Gallium replacing tin in trigonal LaRhSn (P31m) (1 in 9) was studied in HISS, where its density of states within about 0.4 eV of the Fermi level equals 0.477 states/eV per atom. monoclinic TiMo₆Co (C2/m) was studied in hybrid DFT (HSE06), where its density of states within about 0.4 eV of the Fermi level equals 0.562 states/eV per atom, its spin polarisation near the Fermi level equals 12.10 % and its largest spin moment on one atom equals 2.149 μB. Within hybrid DFT (HSE06), neutral selenium on the sulfur site (site 1 of 3) in hexagonal NbW₃S₆Se₂ (P-6m2) (36-atom cell) is found to have a density of states within about 0.4 eV of the Fermi level of 0.172 states/eV per atom. Indium replacing zinc in tetragonal Y₅Zn₂Bi (I4/mcm) (1 in 8) was studied in DFT (r2SCAN), where its density of states within about 0.4 eV of the Fermi level equals 0.820 states/eV per atom.